Calculated properties

Calculations on Cr2FeKO8 (C2/m, #12) with r²SCAN+U yield a volume expansion upon K insertion of 8.2 %, an average open-circuit voltage (OCV) for K insertion of 2.95 V, a mean binding energy of potassium in the interstices of 2.95 eV atom⁻¹, a potassium uptake in atoms per formula unit of 1 and an E_hull of the K-filled phase (that phase excluded from the hull) of 59 meV/atom.